| crystal | system | theory | remark | result |
|---|---|---|---|---|
| gas-phase reaction MoF5 + HCl → MoClF4 + HF | - | PW6B95-D3(BJ)//ωB97X-D3(BJ) | the same calculation in ωB97M-V missed its lab check on activation energies | activation enthalpy at 298 K relative to the separated reactants on the doublet surface 2.9 kJ/mol |
| amorphous SiO2 with one OH group to six Si (modelled as Si36O75H6) | reaction Si-O + HCl → Si-Cl + H-O of one molecule with one Si-O bond, at one 1.6 Å bond picked as typical, with the attacked Si bonded to 4 O, and the leaving O to 2 Si at an angle of 150° to the bond, with the molecule beside it, before it reacts | r²SCAN+rVV10 | the glass is a bond-switching model | Bader charge on the attacked Si atom 3.27 e; QTAIM charge of the leaving O atom -1.64 e; QTAIM charge of the molecule's Cl atom -0.36 e; transferred-H Bader charge 0.36 e |
| an As dangling bond (backed by two Ga and one As) with added H near the interface of Al2O3 on As-terminated GaAs(001) | 1.2 Å into the GaAs from interface 2, the lower As-terminated (001) face of GaAs against Al2O3 | DFT-r2SCAN | one site in one model; shallow levels aren't counted; a lower structure may be missing | stable charge from the valence band maximum to the conduction band minimum of GaAs 0.00 e |
| α-cristobalite SiO2(101) surface with a coverage of 4.9 F/nm² | etch step (*O)2SiF2 + HF(g) + NH3(g) → (*O)SiF3 + *OH + NH3(g) (HF breaking the Si-O back bond, with NH3 as the proton's relay; once the site has reacted with 1 HF), cell area 1.63 nm² | r²SCAN+rVV10 | the saddle covers only a later part of the step; so low a frequency is only rough | lower bound on the imaginary frequency of the transition state 190 cm-1 |